compound, case, method, remark, ¹⁷O quadrupole coupling constant (C_Q) [MHz], EFG asymmetry parameter η
amorphous In-Ga-Zn oxide (In:Ga:Zn = 3:1:2), "O atom (bonded to 3 In and 1 Ga at 1.99 to 2.36 Å), defect-free, quenched sample 6", DFT-r2SCAN, such values missed their lab check; a learned potential made the glass, -3.32, 0.73